Simulation summary

CaSr<sub>4</sub>Ba [P4/mmm, no. 123] by rev-vdW-DF2 => density of states within about 0.2 eV of the Fermi level 1.281 states/eV per atom